Q: What does PBEsol give for tetragonal F6 In1 Y1 (P4/mmm, #123) (-0.75% biaxial strain in the (110) plane)?
A: The atomic volume is 18.9 Å^3/atom.

Q: What does PBE give for Sc2PI3 (P4/mmm)?
A: The atomic volume is 30.3 Å^3/atom.

Task: estimate the PET-OMAD-S+D3(BJ) (machine-learned potential) result for rhombohedral Li1 Na1 Nb2 O6 (R3, #146) (-1.6% biaxial strain in the (11-20) plane).
Answer: atomic volume 10.9 Å^3/atom

Task: estimate the PBE+D3(BJ) result for orthorhombic As1 Bi1 Ga1 P1 (Pmm2, #25).
Answer: atomic volume 27.5 Å^3/atom